Computed values

O2 on the (0001) face of titanium with 3/8 of a monolayer of O adatoms at sites away from the pair
functional: r2SCAN (our DFT code, free layers: 2, k points: 12, layers: 4, vacuum ang: 20)
O2 dissociation barrier height: 0.00 eV
dissociative ΔE_ads of O2: -11.8 eV
work function before O2 adsorption: 4.33 eV

O2 on the oxygen-precovered (111) surface of iridium (1/2 monolayer O)
functional: PET-MAD (a learned potential, free layers: 2, layers: 4)
O2 dissociation barrier height: 0.00 eV
dissociative ΔE_ads of O2: -3.16 eV

O2/Pd(111) with 3/8 ML coadsorbed oxygen (beside the pair)
functional: the mean of r2SCAN and BEEF-vdW
O2 dissociation barrier height: 1.2 eV
dissociative ΔE_ads of O2: 0.104 eV
work function before O2 adsorption: 6.20 eV

O2 on the bare Co(0001) surface strained by +4%
functional: BEEF-vdW (Quantum ESPRESSO)
O2 dissociation barrier height: 0.00 eV
dissociative ΔE_ads of O2: -5.01 eV
work function before O2 adsorption: 4.90 eV

O2 with 3/4 ML coadsorbed O on a single-layer Re film on Os(0001)
functional: PET-MAD (a learned potential)
O2 dissociation barrier height: 0.00 eV
dissociative ΔE_ads of O2: -7.46 eV

O2 on a monolayer of Os on Co(0001) at +8% strain, with oxygen at 3/4 ML
functional: PET-MAD (a learned potential)
O2 dissociation barrier height: 0.00 eV
dissociative ΔE_ads of O2: -4.07 eV

O2 on Rh(111), with oxygen at 1/4 ML
functional: the mean of r2SCAN and BEEF-vdW
O2 dissociation barrier height: 0.00 eV
dissociative ΔE_ads of O2: -2.80 eV
work function before O2 adsorption: 5.85 eV

O2 on W(110), with oxygen at 3/4 ML
functional: r2SCAN (VASP, free layers: 2, layers: 4)
O2 dissociation barrier height: 0.00 eV
dissociative ΔE_ads of O2: -7.53 eV
work function before O2 adsorption: 5.80 eV

O2 on the Os(0001) surface strained by -2.1% with 3/4 monolayer of preadsorbed oxygen
functional: the mean of r2SCAN and BEEF-vdW
O2 dissociation barrier height: 0.89 eV
dissociative ΔE_ads of O2: -1.91 eV
work function before O2 adsorption: 6.22 eV